{"formula": "KNiNpS3", "sg": "Cmcm", "xc": "r2SCAN shifted to the HSE06 gap", "direct absorption at 589 nm [per μm]": 18}
{"formula": "P63/mmc CuS (0001)/I41/a CaWO4 (112) stack", "xc": "r2SCAN+rVV10", "shortest distance across [Å]": 2.18, "interface dipole [eV]": 0.76}